Calculated properties

Calculations on orthorhombic manganese gallium germanide (MnGaGe) (space group Fmmm, orthorhombic) with AM05 (remark: doubtful: the result may owe much to the strain of another method's geometry) yield a maximum atom-resolved spin moment of 2.312 Bohr magnetons. Experimentally, MnGaGe (Cu2Sb type, P4/nmm) has an ordered moment of 1.66 μB (for Mn, M(I) site).

Calculations on tetragonal lanthanum titanium niobium germanide (La₂TiNbGe₂) (space group P-4m2, tetragonal) (ε_biax = -1% in the (001) plane) with hybrid DFT (HSE06) yield a lowest optical-branch frequency at the BZ center (negative for an imaginary mode) of 82.66 1/cm.

With SCAN, we obtain for rhombohedral silver rhodium sulfide (AgRhS₂) (space group R-3m, rhombohedral) an E_form of -0.48 eV atom⁻¹.

Calculations on PdGe (space group P213) (at 10 GPa) with vdW-DF3-opt2 yield a D(E) averaged from about 0.2 eV below to about 0.2 eV above EF of 0.314 states/eV per atom.

Calculations on tetragonal barium strontium tin nitride (BaSrSn₂N₄) (space group I-4, tetragonal) with DFT (PBEsol) yield a cell volume per atom of 17.5 A^3/atom.

With DFT (r2SCAN), we obtain for Tl2ZnSiTe4 (space group I-42m) a harmonic average of the effective mass of holes over crystal directions of 0.575 m_0.

Calculations on orthorhombic Y-Pt-Ag compound YPtAg (space group Cmcm, orthorhombic) with r2SCAN+rVV10 yield an E_form of -0.87 eV atom⁻¹.

Calculations on monoclinic Co-Ni-Fe compound CoNi₂Fe₃ (space group C2/m, monoclinic) with EAM (force field) yield an incompressibility of 140 GPa.